HSE06 on r²SCAN geometries predicts that a Zn atom (bonded to 4 O; 3.95 Å from the defect) at an O vacancy holding one H (charge -1; as H on metal; the missing O was bonded to 2 In and 2 Ga; nearest metals Ga at 2.1 Å, In at 2.4 Å, Ga at 2.4 Å, In at 2.8 Å and In at 3.2 Å) in a-InGaZnO$_4$ (cooling rate 270 K/ps) (remark: such values missed their lab check; a learned potential made the glass; it may ionize in a larger cell; metals trap two of the electrons, and in HSE06 such forms are almost never as stable as charge +1; includes a lasting rearrangement of the glass) has a QCC C_Q for Zn-67 of 7.4 MHz.

r²SCAN with semicore states gives a Zn atom (bonded to 4 O at 1.92 to 2.03 Å) in amorphous indium gallium zinc oxide with an atomic ratio of In:Ga:Zn = 1:1:4 (sample 4, generated by quenching, no defect introduced) (remark: such values missed their lab check; a learned potential made the glass) a QCC C_Q for Zn-67 of 21.8 MHz.

HSE06 on r²SCAN geometries gives a Zn atom (bonded to 5 O; to 4 O without the defect; 3.97 Å from the defect) at an O vacancy holding one H (charge -1; as H on metal; the missing O was bonded to 3 Ga; nearest metals Ga at 1.4 Å, Zn at 2.0 Å, Ga at 2.3 Å, Zn at 3.0 Å and Ga at 3.2 Å) in amorphous In-Ga-Zn oxide (In:Ga:Zn = 1:2:1) (remark: such values missed their lab check; a learned potential made the glass; metals trap two of the electrons, and in HSE06 such forms are almost never as stable as charge +1; the sign means little, as η is near 1) a QCC C_Q for Zn-67 of -33.1 MHz.

r²SCAN with semicore states gives a Zn atom (bonded to 4 O at 1.90 to 2.04 Å) in amorphous In-Zn oxide (In:Zn = 1:1) (defect-free, quenched sample 1) (remark: such values missed their lab check; a learned potential made the glass) a QCC C_Q for Zn-67 of -25.0 MHz.

LAK on r²SCAN geometries predicts that a Zn atom (with a share of the trapped electrons; neighbours O at 1.94, 1.96 and 2.03 Å; nearest metal In at 2.64 Å; 2.23 Å from the defect) at an O vacancy (charge 0; the missing O was bonded to 2 In and 2 Zn; nearest metals In at 1.4 Å, Zn at 2.2 Å, Zn at 2.6 Å, Zn at 2.6 Å and In at 2.7 Å) in amorphous indium gallium zinc oxide with an atomic ratio of In:Ga:Zn = 5:1:6 (remark: such values missed their lab check; a learned potential made the glass) has a QCC C_Q for Zn-67 of -17.1 MHz and an asymmetry parameter η of the electric field gradient tensor of 0.51.

HSE06 on r²SCAN geometries predicts that a Zn atom (bonded to 4 O; 3.35 Å from the defect) at an O vacancy (charge +2; the missing O was bonded to 2 Ga and 1 Zn; nearest metals Ga at 1.7 Å, Zn at 1.9 Å, Ga at 1.9 Å, Zn at 3.3 Å and In at 3.3 Å) in amorphous indium gallium zinc oxide with an atomic ratio of In:Ga:Zn = 1:1:2 (remark: such values missed their lab check; a learned potential made the glass; the structure isn't a minimum in HSE06; includes a lasting rearrangement of the glass) has a QCC C_Q for Zn-67 of 29.9 MHz.

r²SCAN with semicore states predicts that a Zn atom (bonded to 4 O at 1.98 to 2.11 Å) in non-crystalline In-Zn oxide of metal composition In:Zn = 1:3 (sample 1, generated by quenching, no defect introduced) (remark: such values missed their lab check; a learned potential made the glass) has a QCC C_Q for Zn-67 of -22.3 MHz.

LAK on r²SCAN geometries predicts that a Zn atom (bonded to 4 O at 1.89 to 2.06 Å) in amorphous indium gallium zinc oxide with an atomic ratio of In:Ga:Zn = 4:2:3 (sample 1, generated by quenching, no defect introduced) (remark: such values missed their lab check; a learned potential made the glass) has a QCC C_Q for Zn-67 of 24.6 MHz.